DFT results

formula; space group; system; method; remark; result
Cu; Fm-3m; substitutional La (La_Cu); r²SCAN; -; "QTAIM atomic charge q(La) 1.12 e; La magnetic moment 0 μB; relaxation volume ΔV_rel 22.9 Å³; minimum La-Cu distance 2.73 Å"
substitutional lanthanum on an tantalum site in a-TaC; -; mean over sites; r²SCAN; a learned potential made the glass; "electrons lost by La according to Bader charge analysis 1.39 e; Bader atomic volume of La 17.9 Å³; atomic magnetic moment of La 0 μB; d_NN of La 2.44 Å"